Within r2SCAN, Cd3ZnS4 [P-43m] is found to have a bulk modulus B of 64 GPa.
As measured, AgGaSe2 (I-42d) has a bulk modulus of 54.8 GPa (chalcopyrite). chalcopyrite AGSe was studied in r²SCAN+rVV10, where its bulk modulus B equals 60 GPa.
AlFe4Ge [C2/m] was studied in r2SCAN, where its bulk modulus B equals 152 GPa.
KC3O5N4H [P-1] was studied in r²SCAN+rVV10, where its bulk modulus B equals 24 GPa.
Within r²SCAN+rVV10, BaCdFSb [P4/nmm] is found to have a bulk modulus B of 46 GPa.
Within r²SCAN+rVV10, Br6Cs2HgIn [Fm-3m] is found to have a bulk modulus B of 28 GPa.
Within r2SCAN, Fe6LuSn6 [P6/mmm] is found to have a bulk modulus B of 105 GPa.
Within r2SCAN, SrMg2Ag4 [I4/mmm] is found to have a bulk modulus B of 57 GPa.